DFT results

Hg5Ga2Se8 (I-4m2), (110) surface | r2SCAN | surface energy: 0.26 J/m²
ZrSiO4 (Ia-3d, cubic) | PBEsol, with faces that a learned potential relaxed and DFT didn't | formation energy of a 5 nm particle, from slabs that a learned potential relaxed and DFT didn't: -2.857 eV per atom
Gd2MoO6 (C2/c) | r2SCAN | volume: 13.2 Å³ per atom
NdPmF6 (P321) | HSE06 (remark: 4f levels left out) | computed least direct gap: 10.04 eV
Fe3Al4(11-2) surface (C2/m, monoclinic) | r2SCAN | surface energy: 1.92 J/m²
InMoO4 (Cmmm, orthorhombic) | r2SCAN+U | computed band gap: 1.59 eV
orthorhombic CuGeO3(001) surface | r2SCAN+U+rVV10 | ionization energy: 7.60 eV
AlNbI8 (Cmcm, orthorhombic) | r2SCAN+rVV10 | magnetic moment: 0.00 μB per atom
HfNi3(118) surface (I4/mmm, tetragonal), ISPIN = 1 | r2SCAN | surface energy: 2.42 J/m²
Pd2SbAs2P (P2/c, monoclinic) | r2SCAN | volume: 21.0 Å³ per atom
CsSrRu4Ge2As2 (P4/mmm), (001) surface | r2SCAN | work function: 0.96 eV
Ga3AlSb4 (P-43m, cubic) | r2SCAN+rVV10 | volume: 28.6 Å³ per atom